Ga<sub>2</sub>AlN<sub>3</sub> [Cmc2<sub>1</sub>] by r2SCAN meta-GGA → density 5.21 g/cm³, energy above competing phases 1 meV/atom, cohesive energy 4.90 eV/atom
La<sub>3</sub>Ga<sub>4</sub> [Immm] by r2SCAN meta-GGA → density 6.27 g/cm³, energy above competing phases 1 meV/atom, cohesive energy 4.05 eV/atom, states at Fermi level 0.51 per eV per atom
Li2NiMnTi2O8 [C2/m] by r2SCAN+U → density 4.07 g/cm³, energy above competing phases 30 meV/atom
Ba3VO6 [Cmc21] by r2SCAN meta-GGA → density 4.69 g/cm³, energy above competing phases 99 meV/atom, cohesive energy 5.59 eV/atom
MnCr2O4 [Fd-3m] by r2SCAN+U+rVV10 → density 4.95 g/cm³, energy above competing phases -45 meV/atom; vs measured: density 4.952 g/cm³ (spinel, X-ray)
Ni<sub>2</sub>P<sub>2</sub>O<sub>7</sub> [C2/m] by r2SCAN+U → density 4.18 g/cm³, energy above competing phases 10 meV/atom; vs measured: density 4.1698 g/cm³ (β, single crystal, 853 K, X-ray density, high-temperature Weissenberg X-ray)
fluorite CdF<sub>2</sub> [Fm-3m] by r2SCAN meta-GGA → density 6.39 g/cm³, cohesive energy 3.44 eV/atom; vs measured: density 6.3 g/cm³ (298 K), cohesive energy 3.32 eV per atom (heats of formation)
ordered Cd<sub>0.8</sub>Zn<sub>0.2</sub>Te [I-4] by r2SCAN meta-GGA → density 5.68 g/cm³, energy above competing phases 3 meV/atom, cohesive energy 2.28 eV/atom
Bi<sub>6</sub>O<sub>5</sub>F<sub>8</sub> [P2<sub>1</sub>/c] by r2SCAN meta-GGA → density 8.77 g/cm³, energy above competing phases 34 meV/atom, cohesive energy 3.90 eV/atom
NaTiO(AsO<sub>4</sub>) [P2<sub>1</sub>/c] by r2SCAN+rVV10 → density 3.95 g/cm³, energy above competing phases -38 meV/atom, cohesive energy 5.28 eV/atom
In$_{4}$Pd$_{15}$Tm [P4/mmm, no. 123] by r2SCAN meta-GGA → density 11.43 g/cm³, energy above competing phases 24 meV/atom, states at Fermi level 0.71 per eV per atom
Si<sub>28</sub>C<sub>3</sub>N [I-43m] by B3LYP → density 2.45 g/cm³, energy above competing phases 332 meV/atom
Sr<sub>2</sub>MgP<sub>2</sub> [Cmc2<sub>1</sub>] by r2SCAN+rVV10 → density 3.26 g/cm³, energy above competing phases -26 meV/atom, cohesive energy 3.80 eV/atom
Cd(VO)2(PO4)2 [P21/c] by r2SCAN+U → density 4.08 g/cm³, energy above competing phases -8 meV/atom
AcVO4 [P21/c] by r2SCAN+U → density 6.34 g/cm³, energy above competing phases -266 meV/atom
ScCd<sub>3</sub> [P6<sub>3</sub>/mmc] by r2SCAN+rVV10 → density 7.65 g/cm³, energy above competing phases -29 meV/atom, cohesive energy 2.30 eV/atom, states at Fermi level 0.55 per eV per atom